Computed values

compound  system  functional  remark  shortest nonbonded distance from P of the adsorbed species to H of the substrate surface [Å]  largest P-H bond length change, adsorbed minus free molecule [Å]
amorphous Si2N2O surface (NH2: 1.7 nm⁻², OH: 3.4 nm⁻², NH: 3.4 nm⁻²) with adsorbed PH3  molecular adsorbate, areal density 0.85 nm⁻²  r2SCAN+rVV10  one small patch, and a learned potential made the glass; the surface is metastable, as it has a lower form  2.81  -0.004